{"compound": "CaF2-type nickel disilicide", "system": "under biaxial strain of +1.5% in the (110) plane", "method": "HSE06", "density of states within about 0.2 eV of the Fermi level [states/eV per atom]": 0.242, "mean Fermi velocity [10⁵ m/s]": 7.543, "energy relative to the unstrained cell [meV/atom]": 4.826, "mean in-plane stress, positive in tension [GPa]": 4.132}